RPBE-D3//r2SCAN+rVV10 run on EtOH adsorbed on amorphous SiO2 with 4.1 OH per nm², molecularly adsorbed at 0.69 per nm² (remark: the same calculation in r2SCAN+rVV10 missed its lab check; one small patch, and a learned potential made the glass; the surface is metastable, as it has a lower form) finished: adsorption energy (negative if bound) = -0.92 eV